Calculated properties

a shorted metal-ferroelectric-metal structure of Pca2_1 Hf0.5Zr0.5O2(001) with Mo(110) as top and bottom electrodes (8 cation planes thick, ordered alloy, bcc Mo strained to fit the film, abrupt single-domain model, polarization counted from cubic fluorite, with Hf in place of all the outermost cations at its top interface, polarized away from the top interface) was studied in RPBE on r2SCAN+rVV10 geometries (remark: not checked against measurements), where its change in conduction band offset at the top electrode relative to the stoichiometric interface equals -0.04 eV.
the reaction TiI4(g) + Si3H8(g) → TiSi2(s) + SiI4(g) + 4 H2(g) was studied in rev-vdW-DF2 (remark: this method missed its lab check, putting depositions too far uphill), where its electronic energy change of the reaction, ΔE equals -0.42 eV, its reaction free energy at 200 °C with each gas at 1 bar equals -1.80 eV, its reaction free energy at 300 °C with each gas at 1 bar equals -2.05 eV and its reaction free energy at 400 °C with each gas at 1 bar equals -2.31 eV.
Within ωB97M-V//ωB97X-D3(BJ), the gas-phase dissociation Se(NH2)(NEt2)⁻ → Se(NH2) + NEt2⁻ (remark: not checked against measurements; the ion is at best metastable) is found to have a fragmentation energy at 0 K of 1.09 eV.
Within DFT-PBEsol, layered hexagonal phase of Zn0.67Mg0.33O with scandium on 8.33% of the cation sites and a compensating cation-vacancy concentration of 4.17% of those sites, constrained to stay flat (cell and ions relaxed to zero stress, single Zn26Mg16Sc4O48 SQS cell) (remark: not checked against measurements) is found to have a lattice parameter a of 3.459 Å and a lattice parameter c of 4.371 Å.
An N atom (bonded to 2 C and Ta, and to Zr of the surface; one of 2 alike) of intact adsorbed Ta(NMe2)5 on clean (-111)-oriented monoclinic ZrO2 surface (coverage 0.75 × 10¹⁴ cm⁻²) was studied in r2SCAN ΔSCF on r2SCAN+rVV10 geometries (remark: not checked against measurements; partly dissociated, with a bond stretched by over 18%), where its core-level N 1s binding-energy shift relative to N bonded to 2 C and Ta in gaseous Ta(NMe2)5, a mean over 5 such atoms equals -0.24 eV, its initial-state N 1s binding energy shift vs. N bonded to 2 C and Ta in gas-phase Ta(NMe2)5, mean of 5 such atoms equals 0.82 eV and its core-hole screening contribution to the nitrogen 1s shift relative to N bonded to 2 C and Ta in gaseous Ta(NMe2)5, mean of 5 such atoms equals -1.06 eV.
Within LAK on r2SCAN geometries, an O atom (bonded to 2 In, 1 Ga and 1 Zn; 3.53 Å from the defect) at interstitial H (charge +1; as a hydroxyl; nearest metals Ga at 2.4 Å, In at 2.6 Å, Ga at 2.7 Å, Ga at 2.7 Å and In at 3.2 Å) in amorphous oxide with a metal composition of In:Ga:Zn = 3:2:1 (remark: such values missed their lab check; a learned potential made the glass) is found to have an oxygen-17 quadrupolar coupling C_Q of 2.87 MHz.
Al(dmap)I2(ads) → AlI2(ads) + dmap(ads) on Al-terminated NiAl(100) (dmap: 1-dimethylamino-2-propoxide) was studied in optB88-vdW//rev-vdW-DF2 (remark: the same calculation in rev-vdW-DF2 missed its lab check; close to its periodic image, so may depend on the cell's size), where its forward barrier E_a,fwd, referenced to the adsorbed reactant equals 0.70 eV and its apparent activation energy relative to the gas-phase reactant equals -2.37 eV.
The Ge(La)-O(i) complex in hexagonal lanthanum(III) oxide (space group P-3m1) (global-minimum configuration found for each charge state) was studied in DFT-r2SCAN (remark: the supercell may bias an open shell's anisotropy; not checked against measurements), where its biaxial strain coefficient of the formation energy ((001) plane, tensile strain positive) in charge state +2, Fermi energy at the valence-band maximum equals 225 meV/%, its lowest slope of formation energy vs. tensile strain among defect orientations, uniaxial stress along [100], charge +2, Fermi level at the valence band maximum equals -22 meV/% and its strain coefficient of the formation energy (tension positive) for uniaxial loading along [100] with free lateral relaxation, most positive over orientations, charge +2, Fermi level at E_V equals 87 meV/%.
Within PBEsol on r2SCAN geometries, interstitial Ni diffusion in Ti2CN (space group I4_1/amd) (chemically ordered alloy) (remark: not checked against measurements) is found to have a diffusion barrier along [100] of 1.32 eV, a barrier to long-range 3D migration of 1.52 eV and a solution energy at the highest saddle point, relative to bulk Ni of 6.56 eV.
Within RPBE, a periodically ordered alloy containing 1 N_Si per 16 Si lattice sites in Si (elemental silicon) (space group Fd-3m) (electrically neutral R3m cell of Si15N, tensile test along [111], fully relaxed apart from the imposed strain) (remark: the cell distorts with no load, and only one orientation of that was followed) is found to have a tensile Cauchy stress σ at a strain of 1% of 1.31 GPa, a tensile Cauchy stress σ at a strain of 2.5% of 3.26 GPa, a tensile Cauchy stress σ at a strain of 5% of 6.37 GPa, a tensile Cauchy stress σ at a strain of 7.5% of 9.17 GPa, a tensile Cauchy stress σ at a strain of 10% of 11.5 GPa and a tensile Cauchy stress σ at a strain of 12.5% of 13.4 GPa.
The Ga(As)-Si(As) complex in GaAs (gallium(III) arsenide) (charge -1, atom: Si with 4 Ga at 2.38 to 2.45 Å, part of the defect) was studied in PBEsol ΔSCF on r2SCAN geometries (remark: such values missed their lab check; one k-point can split like atoms by about 0.3 eV; the frozen core may make Si's shifts 10 to 20% too large; less sure, as charge may have moved towards the hole), where its Si 2p core-level binding energy shift relative to substitutional Si on the Ga site in charge state +1 equals -2.40 eV.
The etch step *NH + HCl(g) → Cl (on 2 W) + *NH-H (HCl splitting its H-Cl bond; once the site has reacted with 1 HCl) on bare tetragonal W2N(001), of the β-Mo2N type (1.46 nm² cell) was studied in RPBE//r2SCAN+rVV10 (remark: not checked against measurements; a barrierless path may exist; a higher saddle may lie on the way; a lower path may exist; its electronic state is in doubt; the product is barely a minimum; the reference surface relaxed to a lower form; the saddle covers only a later part of the step; the saddle covers only part of the step; the surface is metastable, as it has a lower form), where its reverse activation barrier, E_a,rev equals 0.01 eV.
The substitutional-interstitial Cl-O pair (Cl on the Mo site) in Mo (molybdenum) (space group Im-3m) (108-site supercell, pair distance 2.71 Å, no shared host neighbors, O coordinated to 5 Mo) was studied in RPBE on rescaled r2SCAN geometries (remark: not checked against measurements; the interaction reaches far, so further shells and periodic images may matter), where its binding energy (positive for attraction) equals 1.314 eV.
Within DFT-HSE06, an O vacancy with added H and F near the interface of monoclinic HfO2(001) on amorphous SiO2 (interface 1, 0.2 Å deep in the monoclinic HfO2) (remark: one site in one model; not checked against measurements) is found to have a binding energy of H and F relative to the free atoms (positive = bound), charge +1 in initial and final configurations of 7.47 eV, a binding energy of H and F relative to the free atoms (positive = bound), charge 0 in initial and final configurations of 8.52 eV, a binding energy of H and F relative to the free atoms (positive = bound), charge -2 in initial and final configurations of 8.75 eV and a binding energy (positive if bound) relative to a free H atom and a free F atom (Fermi level at the CBM of monoclinic HfO2) of 8.75 eV.
Randomly placed S atoms on Al sites in CuAl2 (space group I4/mcm) (6.2 per 100 lattice sites, or 9% of the Al sites) was studied in r2SCAN on PBEsol geometries (remark: many defects may have changed form on relaxing), where its approx. Cu share of PDOS(E_F) equals 53 %, its approx. Al share of PDOS(E_F) equals 40 % and its approx. S share of PDOS(E_F) equals 7 %.
An O atom (bonded to 1 In and 2 Ga; 3.05 Å from the defect) at an O vacancy (charge 0; the missing O was bonded to 3 Ga; nearest metals Ga at 1.5 Å, Ga at 1.6 Å, Ga at 2.1 Å, Ga at 3.3 Å and Ga at 3.4 Å) in amorphous indium gallium oxide with an atomic In:Ga ratio of 1:5 was studied in DFT-r2SCAN (remark: such values missed their lab check; a learned potential made the glass; the sign means little, as η is near 1), where its oxygen-17 quadrupolar coupling C_Q equals 3.69 MHz and its electric field gradient asymmetry parameter equals 0.91.